Computed values

RuRhPt₂ [P4/mmm] / DFT-HSE06 / density of states within about 0.2 eV of the Fermi level: 1.020 states/eV per atom / mean Fermi velocity: 5.560 10⁵ m/s
K₂CdZrO₄ [I-4] / DFT-PBEsol / elastic constant C33: 32.53 GPa / elastic constant C44: 19.79 GPa / Poisson's ratio (Hill average): 0.365 / longitudinal speed of sound in a polycrystal: 3.737 km/s / transverse speed of sound in a polycrystal: 1.721 km/s / elastic Debye temperature: 218.0 K
LaY₂NO₂ [P-3m1] / DFT-r2SCAN / formation energy: -2.78 eV per atom
YAlAs₂ [P3m1] / DFT-r2SCAN / density: 3.914 g/cm³ / mean distance to the nearest neighbour: 2.541 Å / lattice constant a: 4.252 Å / lattice constant c: 7.201 Å / mean distance from the As site to its first shell of neighbours: 2.536 Å
HfGeO4 [Cmmm] / DFT-r2SCAN / lattice constant a: 6.486 Å / lattice constant b: 6.624 Å / lattice constant c: 3.044 Å / density: 8.001 g/cm³ / mean distance to the nearest neighbour: 1.932 Å / shortest distance from O to its first shell of neighbours: 1.883 Å
InB₂N₂P [I-4m2] / vdW-DF2 / volume: 11.5 Å³ per atom
HfNbWC₂ [R3m] / SevenNet-0 (machine-learned potential) (remark: without LO-TO splitting) / highest zone-center phonon: 555 cm⁻¹
NaFeO6Cl [P312] / DFT-HSE06 / lattice constant a: 4.657 Å / lattice constant c: 5.197 Å / density: 3.576 g/cm³ / mean distance to the nearest neighbour: 1.755 Å
Mg₂CdTeSe₂ [P2₁] / PET-OMAD-S (machine-learned potential) / bulk modulus: 42 GPa
Zr₃C₂N [I4/mmm] / PET-OMAD-S (machine-learned potential) / bulk modulus: 225 GPa
HgPb₃S₃Se [R3m] / DFT-r2SCAN / hole mass (harmonic mean over directions): 0.553 m_e
CuAu [P6/mmm] / DFT-r2SCAN / density of states within about 0.2 eV of the Fermi level: 0.308 states/eV per atom
Li₂TiN₂ [P-3m1] / DFT-HSE06 / theoretical band gap: 1.90 eV
Mo2SiP [P4mm] / DFT-r2SCAN / theoretical band gap: 0.00 eV
Pb₄Ge₃Sn [P3m1] / DFT-r2SCAN / formation energy: 0.25 eV per atom
NaAgS [Cmme] / DFT (LDA) / formation energy: -0.62 eV per atom
Ca₄YScSe₆ [C2/m] / DFT-HSE06 / density of states within about 0.4 eV of the Fermi level: 0.306 states/eV per atom
KNaAg₂C₄N₄ [P2/m] / DFT (LDA) (remark: doubtful) / electron effective mass: 0.67 electron masses
TaIr [P4/mmm] / WC / density of states within about 0.2 eV of the Fermi level: 0.732 states/eV per atom / mean Fermi velocity: 6.393 10⁵ m/s
BeZn₄Se₄Te [Cm] / PET-OMAD-S (machine-learned potential) / lowest optical phonon at the zone centre (negative if imaginary): 48.72 cm⁻¹
InGaAlP₃ [Pmm2], on the lattice of InGaAlAs3 / TASK / theoretical band gap: 2.09 eV
Li₂RuGa₃ [R-3m] / PET-OMat-S (machine-learned potential) / highest zone-centre vibration of the computed cell: 347.3 cm⁻¹
Na₂Al₂S₃Te [C2] / DFT-PBEsol / bulk modulus: 32 GPa
CaPb₂SnTe₄ [P4/mmm], +1.2% biaxial strain in the (001) plane / DFT-r2SCAN / strain normal to the (001) plane: -0.175 %
Ta₂CdC [P6₃/mmc] / rSCAN / density of states within about 0.2 eV of the Fermi level: 0.281 states/eV per atom
Ag₂CuAsTe₄ [I-4] / DFT (LDA) / volume: 28.6 Å³ per atom
Pd₂Ni₄Zn₅Cd [I4/mmm] / DFT-r2SCAN / volume: 12.9 Å³ per atom
Ga₃AlN₃As [P3m1], +3.6% shear strain between [1-100] and [11-20] / HISS+SOC / density of states within about 0.2 eV of the Fermi level: 0.043 states/eV per atom / shear stress: 3.318 GPa
As₂Se₃ [C2/m], -1% uniaxial strain along [010] / r²SCAN+D3(BJ) (remark: without LO-TO splitting) / highest zone-center phonon: 255 cm⁻¹
ScNbO4 [C2/m] / DFT-PBEsol / formation energy: -3.14 eV per atom
Ba₂TeSe₂S [P1] / DFT-HSE06 (remark: doubtful: it includes the strain energy of another functional's geometry) / energy of mixing from Ba2Se3S and Ba2Te3S in the P1 structure: -0.003 meV/atom
SrGeAs₂O₈ [C2/m] / MACE-MPA-0 (machine-learned potential) / lowest optical phonon at the zone centre (negative if imaginary): -30.77 cm⁻¹